DFT results

Calculations on a near-interface N dangling bond with two Si back bonds for Si3N4 on polar-oriented GaN (amorphous Si3N4 on GaN(000-1) (N face), interface no. 2, 2.5 Å from the interface into the Si3N4) with DFT-HSE06 (remark: one site in one model; this method missed its lab check) yield an Et − Ev (+1/0), GaN of 1.91 eV and an Et − Ev (0/-1), GaN of 1.93 eV.

Calculations on the band of the antisymmetric C-H stretch of CH3 bonded to Al (2 modes per cell) at the reacting site after the step SiMe3* → SiMe2* + Me* (earlier: SiMe3(NMe2) dissociates at its bond to NMe2) on clean Al(111) surface (cell area 1.1 nm²) with r²SCAN+rVV10 (remark: such values missed their lab check in r2SCAN+rVV10; the product may have lower forms) yield an intensity-weighted band centre (harmonic) of 3062 cm⁻¹, an anharmonic frequency (Morse estimate) of 2931 cm⁻¹ and a ν̃_harm with H replaced by ²H of 2263 cm⁻¹.

With RPBE, we obtain for Mn replacing Ru at the coincidence interface between RuAl(110) and Ti(0001) (1 solute per 1.26 nm², 10:18 surface unit cell match, twist angle 5.3°, Ti strain -2.2% and -4.2%) (remark: not checked against measurements; an idealized interface, with no sites tried inside the Ti) an energy change on moving the solute from a substitutional site in bulk RuAl to the most stable segregation site of 0.10 eV.

With DD-RSH-CAM, we obtain for Pd on Ti's site in anatase TiO2 in I41/amd a FWHM at 300 K of the luminescence from hole capture by a centre of charge -1 of 0.73 eV.

Calculations on an O atom (bonded to 3 Ga; 2.55 Å from the defect) at an O vacancy (charge +2; the missing O was bonded to 4 Ga; nearest metals Ga at 2.1 Å, Ga at 2.1 Å, Ga at 2.3 Å, Ga at 2.4 Å and Ga at 3.1 Å) in amorphous Ga2O3 with DFT-r2SCAN (remark: not checked against measurements; a learned potential made the glass; without the cell's charged background, about 0.2 eV higher per unit of positive charge; with the core hole its sign may differ) yield an O 1s binding energy shift in the initial-state approximation, relative to the O mean in the pristine film of 0.61 eV and an initial-state O 1s core-level binding energy shift relative to the same atom in the defect-free structure of 0.64 eV.

With r²SCAN molecular dynamics, we obtain for the recoil ejection of Cl from the surface of Si0.5Ge0.5(100)-(2×1), with one H on each dimer atom, then modified (added HCl: 4.9 per nm²) (kick along the outward normal to the Cl atom, which has 1 Cl-Si bond to the surface and is outermost, 1.22 nm² cell at 0 K, one trajectory after a recoil of 4.294 eV, the departing fragment being the kicked atoms with any ligands that hung on them, less any that have broken away) a m_sph of the departing fragment at t = 10.64 fs of 0.00 Bohr magnetons, a m_sph of the departing fragment at t = 23.37 fs of 0.00 Bohr magnetons, a m_sph of the departing fragment at t = 38.77 fs of 0.00 Bohr magnetons, a m_sph of the departing fragment at t = 80.57 fs of 0.07 Bohr magnetons and a m_sph of the departing fragment at t = 131.17 fs of 0.08 Bohr magnetons.

With rev-vdW-DF2, we obtain for BH3 adsorbed on Ir(211) precovered with 1.6 acac per nm² (1.82 nm² cell, acac: acetylacetonate) (remark: a bond is so stretched that an adsorbate may be little more than its pieces; an adsorbed state may be short-lived; the layer has a lower arrangement that the search missed; the search may have missed a lower arrangement of the layer) a shortest B–Ir bond length between adsorbate and surface of 2.19 Å, a shortest H–Ir bond length between adsorbate and surface of 1.67 Å and a boron–hydrogen bond length in the adsorbate of 1.22 Å.

With DFT-HSE06, we obtain for V_Ga near the SiO2/GaN interface on the polar faces of GaN (6.0 Å into the GaN from interface 1 (Ga-face (0001) GaN against SiO2), site bonded to 4 N) (remark: one site in one model; a metastable level; the defect moves or rebonds away from this site; not converged with the cell's size; an unsure charge correction; this method missed its lab check) an Et − Ev (+3/+2), GaN of 1.22 eV, an Ec − E(+3/+2), GaN of 1.99 eV, a trap energy ET − EV for the +3/+2 transition, with respect to the a-SiO2 valence band of 2.24 eV and an EC − Et (+3/+2, a-SiO2) of 5.23 eV.